Compound & Space group & Theory & Remark & Local spin moment on Dy [μ_B] & observed \\
\hline
hcp Dy & P6_3/mmc, hexagonal & LAK & 4f moments left out & 0.39 & ordered moment 9.5 μB (for Dy, same in ferromagnetic and helical states, neutron diffraction) \\